## ordered HgS₀.₈Se₀.₂ (space group Cm, monoclinic)
N12-SX results
calculated minimum vertical band gap: 0.193 eV

## cubic spinel In₂CdO₄, +1% biaxial strain in the (110) plane
HSE results
calculated minimum vertical band gap: 2.556 eV